Calculated properties

Q: What does PET-OMAD-S (machine-learned potential) give for orthorhombic AuCaSr2 (space group Pnma)?
A: The min. optical phonon freq. at Γ (imag. as negative) is 25.21 cm⁻¹.

Task: estimate the PET-OMAD-S (machine-learned potential) result for D1a Cu4Ti.
Answer: min. optical phonon freq. at Γ (imag. as negative) 156.5 cm⁻¹

Task: estimate the GGA-PBEsol result for RhCo2Al4 (space group R-3m).
Answer: min. optical phonon freq. at Γ (imag. as negative) 156.5 cm⁻¹

Q: What does GGA-PBEsol give for monoclinic SnCdK2S4 (space group C2)?
A: The min. optical phonon freq. at Γ (imag. as negative) is 57.11 cm⁻¹.

Q: What does GGA-PBEsol give for monoclinic Ag2RhSr4 (space group C2/m)?
A: The min. optical phonon freq. at Γ (imag. as negative) is 46.85 cm⁻¹.

Q: What does GGA-PBEsol give for hexagonal Ga3NiRh2Hf3 (space group P-62m)?
A: The min. optical phonon freq. at Γ (imag. as negative) is 89.27 cm⁻¹.

Task: estimate the MACE-MPA-0 (machine-learned potential) result for trigonal Ni2CoV2Si4 (space group P3m1).
Answer: min. optical phonon freq. at Γ (imag. as negative) 98.38 cm⁻¹

Q: What does GGA-PBEsol give for tetragonal CuFeHf2 (space group P4/mmm)?
A: The min. optical phonon freq. at Γ (imag. as negative) is 78.82 cm⁻¹.

Task: estimate the GGA-PBEsol result for ZrRuNiIn (space group F-43m).
Answer: min. optical phonon freq. at Γ (imag. as negative) 152.3 cm⁻¹

Task: estimate the GGA-PBEsol result for rhombohedral ZnCd4SSe4 (space group R3m).
Answer: min. optical phonon freq. at Γ (imag. as negative) 25.01 cm⁻¹

Task: estimate the SevenNet-l3i5 (machine-learned potential) result for tetragonal AgBO2 (silver metaborate) (space group I-42d).
Answer: min. optical phonon freq. at Γ (imag. as negative) 98.29 cm⁻¹

Task: estimate the GGA-PBEsol result for Au3Ag8 (space group C2/m).
Answer: min. optical phonon freq. at Γ (imag. as negative) 48.33 cm⁻¹